{"compound": "TiB12C2", "space_group": "R-3m", "method": "DFT-PBEsol", "volumetric mass density [g cm⁻³]": 2.936, "average nearest-neighbour interatomic distance [Å]": 1.668, "cell length a [Å]": 5.551}
{"compound": "hcp Al", "space_group": "P63/mmc", "system": "relaxed from hcp", "experiment": "Al (fcc, Fm-3m): density = 2.7 g/cm³", "method": "DFT-PBEsol", "volumetric mass density [g cm⁻³]": 2.746, "average nearest-neighbour interatomic distance [Å]": 2.841, "cell length a [Å]": 2.841, "c-axis length [Å]": 4.671, "shortest interatomic distance involving Al [Å]": 2.841}